{"compound": "WZ aluminium arsenide", "method": "DFT-LDA", "bulk modulus [GPa]": 74, "lab value": "AlAs (zincblende, F-43m): bulk modulus 77 GPa"}
{"compound": "Pd2Ni2GeSi3", "space_group": "Pm, #6", "method": "PET-OMat-S (machine-learned potential)", "bulk modulus [GPa]": 143}